DFT results

## reaction Rh(CH2CHCH2)(CO)2* → Rh(CH2CHCH2)(CO)* + CO* on Si-terminated MnP-type RhSi(011) (axes b < a < c) precovered with 3.8 CH2CHCH2 per nm², lateral cell area: 1.58 nm²
rev-vdW-DF2 results
remark: this method missed its lab check on clean surfaces' barriers; the layer has a lower arrangement that the search missed; the layer rearranges into a higher form than its reference, and a lower one may exist; any barrier to entering the layer is left out
energy of the transition state relative to the gas-phase reactant: -1.39 eV

## RuSi (ruthenium monosilicide) (space group Pm-3m), under equibiaxial tensile strain in the (110) plane, relaxed along the normal
r²SCAN results
remark: run without spin, though a magnetic state lies lower at the highest stress
distance between the Ru-Ru neighbours that the load stretches most (at 0% biaxial strain): 2.913 Å
distance between the Ru-Ru neighbours that the load stretches most (at 0.8% biaxial strain): 2.936 Å
distance between the Ru-Ru neighbours that the load stretches most (at 2% biaxial strain): 2.971 Å
distance between the Ru-Ru neighbours that the load stretches most (at 4% biaxial strain): 3.030 Å

## amorphous In-Ga oxide (In:Ga = 3:1), Ga atom (bonded to 4 O; 3.21 Å from the defect) at interstitial H (charge -1; as a hydroxyl; nearest metals Ga at 2.7 Å, Ga at 2.7 Å, In at 2.8 Å, In at 2.8 Å and Ga at 3.2 Å)
LAK on r²SCAN geometries results
remark: such values missed their lab check; a learned potential made the glass; metals trap two of the electrons, and in HSE06 such forms are almost never as stable as charge +1; includes a lasting rearrangement of the glass; the sign means little, as η is near 1
quadrupole coupling C_Q of ⁷¹Ga: 14.1 MHz

## amorphous Ga-Zn-O with Ga:Zn = 5:1, O atom (bonded to 2 Ga and 1 Zn; 2.72 Å from the defect) at interstitial H (charge -1; as a hydroxyl; nearest metals Ga at 2.4 Å, Ga at 2.5 Å, Ga at 2.6 Å, Ga at 3.1 Å and Ga at 3.2 Å)
HSE06 on r²SCAN geometries results
remark: such values missed their lab check; a learned potential made the glass; metals trap two of the electrons; includes a lasting rearrangement of the glass
quadrupole coupling C_Q of ¹⁷O: -5.47 MHz